- thermal Cu ALD on Cu(111) with Cu(hfac)2 as the precursor and H2O2 as the co-reactant, doses: 10 Pa for 2 s then 100 Pa for 10 s, with 5 s purges, hfac: hexafluoroacetylacetonate: a mean-field microkinetic model on RPBE//rev-vdW-DF2 (worse than guessing on published processes) (remark: this model missed its lab check; the precursor already loosens a ligand as it lands; the model has no sink for the precursor's carbon, so any that stays limits growth; saturation is unsure, as dense layers rebuild the surface; no growth of Cu, with solid Cu2O favoured; that may be false, as this functional puts deposition too far uphill) net Cu gain per ALD cycle at a substrate temperature of 200 °C 0.00 atoms/nm², net Cu gain per ALD cycle at a substrate temperature of 300 °C 0.00 atoms/nm²